First-principles data

Crystal; Symmetry; Case; Method; Result
wurtzite GaN; P63mc; O_N-Mn_Ga complex, charge +1, spin 2, about Cs symmetry, nucleus: Ga with 4 N at 1.94 to 1.98 Å, 3.13 Å from the atom with the most spin, mean of 2 alike; r2SCAN on HSE06 geometries; "C_Q(⁶⁹Ga) 10.3 MHz; atomic spin population (Voronoi partitioning) 0.003 electrons"
β-Ga2O3; C2/m; point defect W_Ga, charge +1, spin 1, on the Ga site with 6 O at a mean 2.00 Å, about C1 symmetry, nucleus: Ga with 4 O at 1.83 to 1.85 Å, 3.38 Å from the atom with the most spin; HSE06 hybrid DFT; "C_Q(⁶⁹Ga) 15.4 MHz; nuclear quadrupole coupling asymmetry η 0.40; atomic spin population (Voronoi partitioning) 0.006 electrons; PAW-sphere s spin population of the atom 0.004 electrons; N_p↑ − N_p↓ in the atom's PAW sphere 0.003 electrons; d-orbital spin population in the atom's PAW sphere 0.001 electrons"